- Ga5AlSb6 (Pmm2), neutral H interstitial, 24-atom cell: DFT-HSE06 calculated gap between filled and empty levels 0.000 eV
- ordered BaS₀.₈Te₀.₂ (Immm): MACE-MPA-0 (machine-learned potential) bulk modulus 41 GPa
- Ti-Ru-Au compound Ti₂RuAu (P4/mmm), (110) facet, d_slab = 10.7 Å: HSE12s+SOC work function 4.38 eV
- Hg₂S₃TeZn₂(112̄0) surface (P3m1), d_slab = 6.1 Å: DFT-r2SCAN mean distance to the nearest neighbour 2.395 Å, distance between the film's outermost nuclei 5.198 Å, shortest distance between two atoms 2.260 Å